low-density a-InGaZnO₄ model with ρ = 5.53 g·cm⁻³, O atom (bonded to 2 In, 1 Ga and 1 Zn; 3.91 Å from the defect) at an O vacancy (charge 0; the missing O was bonded to 1 In, 1 Ga and 2 Zn; nearest metals In at 1.9 Å, Zn at 2.0 Å, Zn at 2.2 Å, Ga at 2.3 Å and Zn at 3.6 Å); HSE06 on r2SCAN geometries (remark: such values missed their lab check; a learned potential made the glass); ¹⁷O quadrupole coupling C_Q (eQV_zz/h): -3.82 MHz